{"compound": "Co(0001) (clean surface)", "system": "surface Co atom (bonded to 9 Co, and to W of the adsorbate; level with the adsorbate-free surface's top heavy atom; one of 2 alike) beside the adsorbed product of the step W(CO)5* → W(CO)4* + CO* (earlier: W(CO)6 dissociates at its bond to CO), coverage 1.19 per nm²", "method": "r²SCAN+rVV10", "remark": "the product may have lower forms", "shortest bond length Co-Co [Å]": 2.40, "longest bond length Co-Co [Å]": 2.53, "bond length Co-W (to the adsorbate) [Å]": 2.60}